crystal & space group & system & method & remark & result \\
\hline
HfSSe & No. 156 & - & GW (G0W0 from PBE) & - & theoretical band gap 1.3 eV \\
ordered W$_{0.25}$Mo$_{0.75}$ & No. 166 & +1.2% uniaxial strain along [1-100] & PET-MAD-S 1.6 (machine-learned potential) & - & V/N 16 Å^3/atom \\
Ag3CuIn2Sn2 & Pm & - & PBE & - & cell parameter a 5.766 Å; lattice parameter b 4.405 Å; c 6.750 Å; ρ 8.274 g/cm^3; average nearest-neighbor distance 2.811 Å; β (conventional cell) 91.31 ° \\
Zn$_3$S$_2$Te & No. 119 & - & PBE & without LO-TO splitting & ω$_{max}$(Γ) 290 cm⁻¹ \\